## Co₂Ni₃Si₁₀ (Immm)
PBEsol results
density of states N(E) averaged over approximately EF ± 0.4 eV: 0.178 states/eV per atom